{"formula": "orthorhombic platinum gallium germanide (Pt2GaGe)", "sg": "Pmc21, orthorhombic", "xc": "r²SCAN", "magnetic moment per atom [Bohr magnetons per atom]": 0.00}